Compound  Symmetry  System  Theory  Result
ZrPdZn<sub>11</sub>  P-1, triclinic  neutral Zn-site vacancy (next to 2 Pd and 8 Zn), supercell of 26 atoms  GGA-PBEsol  density of states N(E) averaged over approximately E<sub>F</sub> ± 0.4 eV 0.355 states/eV per atom
Co<sub>2</sub>PdNi<sub>2</sub> (10-11)  R-3m, rhombohedral  film 4.4 angstroms in thickness  GGA-PBEsol  E<sub>vac</sub> − E<sub>F</sub> 4.79 eV
YPt2Ge  Pnma  -  MACE-MPA-0 (machine-learned potential)  G<sub>VRH</sub> 45.16 GPa; VRH Young's modulus 122.0 GPa; Hill-averaged Poisson ratio 0.351; polycrystalline longitudinal elastic wave velocity v<sub>l</sub> 3.986 km s⁻¹; isotropic aggregate V<sub>S</sub> 1.909 km s⁻¹; Θ<sub>D</sub> (elastic) 241.7 K
WMo2SSe5  Cm  -  rev-vdW-DF2  mean atomic volume 20.1 Å³/atom